formula  space group  case  method  result
Zr7C2N5  P-1  neutral Zr vacancy (next to 6 N), 28-atom cell  DFT (r2SCAN)  average nearest-neighbor outward relaxation at the defect site 0.132 Å; largest displacement of a host atom 0.145 Å
beta-Ti3Au  Pm-3n  Hf substituting for Au, 1 in 8  HSE12s  density of states N(E) averaged over approximately E$_F$ ± 0.4 eV 0.785 states/eV per atom
Hf3TaS2Se6  P2/m  neutral Se-on-S antisite, 36-atom cell  rVV10  density of states N(E) averaged over approximately E$_F$ ± 0.4 eV 0.319 states/eV per atom
rhombohedral IrLaAs$_2$  R-3m  (11-20) face, 6.1 Å slab  DFT (r2SCAN)  mean distance to the closest neighbouring atom 2.583 Å; film thickness (nucleus to nucleus) 4.289 Å; minimum distance between any two atoms 2.408 Å
trigonal MoTa$_3$C$_2$  P3m1  neutral Mo-on-Ta antisite (site 1 of 3), 24-atom simulation cell  DFT (r2SCAN)  average nearest-neighbor outward relaxation at the defect site 0.003 Å; largest displacement of a host atom 0.016 Å
triclinic ordered Ga$_{0.5}$Al$_{0.5}$As  P1  substitutional Te impurity at the As site (site 1 of 6), 1 out of 12  DFT (PBEsol)  calculated largest energy gap near the Fermi level 0.722 eV; calculated gap between the highest occupied and lowest unoccupied levels 0.000 eV
tetragonal CuZr$_2$Hf  P4/mmm  (110) face, 4.4 Å slab  DFT (PBEsol)  work function 3.94 eV
SnPbK2As2  No. 156  (11-20) slab, t_film = 10.5 Å  rev-vdW-DF2  calculated energy band gap 0.49 eV